Simulation summary

formula, symmetry, observed, functional, result
orthorhombic CsH4PdRb, "Pmmm, no. 47", -, GGA-PBEsol, cell volume per atom 21.8 A^3/atom
orthorhombic silver iodide, "Cmme, no. 67", AgI (phase not stated): band gap 2.8 eV (direct), SCAN0, calculated band-gap energy 3.79 eV